Calculated properties

PBEsol run on Bi1 Li2 Nb1 O6 (#146) finished: calculated electronic band gap = 1.55 eV
r2SCAN+rVV10 run on 3R-molybdenum diselenide, two-dimensional structure, layer count 1 finished: CBM depth below vacuum = 3.87 eV
HSE06@PBE run on tetragonal thallium indium ditelluride finished: calculated largest energy gap near the Fermi level = 1.001 eV, calculated energy gap between occupied and unoccupied states = 1.001 eV [experimental value: band gap = 0.86 eV (indirect)]
PBEsol run on (1 0 0) Ni1 Pd1 Si2 surface (#31), 6.8 Å thick layer finished: work function = 4.72 eV
GFN1-xTB (tight binding) run on SnSi13 (Cm), neutral Si vacancy (site 12 of 13), 42-atom cell finished: calculated energy gap between occupied and unoccupied states = 0.000 eV
PBEsol run on Ge1 Sb2 Se1 Te3, two-dimensional structure finished: calculated energy gap between occupied and unoccupied states = 0.163 eV
LDA run on γ-copper(I) iodide finished: calculated electronic band gap = 1.01 eV [experimental value: band gap = 3.12 eV (γ, zincblende, 0 K, direct)]
PBE run on (0 0 1) beta-manganese monoboride surface, 6.2 Å thick layer finished: E_surf = 3.25 J/m^2
PBEsol run on W, (001) film, about 8 Å thick finished: unit-cell parameter a = 5.036 Å, cell parameter along the b axis = 5.036 Å, mean nearest-neighbor separation = 2.514 Å, thickness between the outermost atoms = 7.228 Å
PBEsol run on Si2 Ta1 Y1 (#26), Hf_Ta, 12.5% Hf-doped finished: DOS near EF (about ±0.4 eV) = 0.334 states/eV per atom
PBE run on (1 0 0) Ge2 Ni1 Pd1 surface (#31), 3.5 Å thick layer finished: work function = 4.76 eV
PBE+D3(BJ) run on indium monoselenide (InSe) (#160), two-dimensional structure, 2 monolayers finished: VBM depth below vacuum = 5.64 eV